Formula; Case; Method; Computed smallest direct gap [eV]
Ga4In2Se3S3; nanosheet, uniaxial Δa/a_0 = +1.5%, with a the shortest lattice vector; HSE06@PBE; 2.833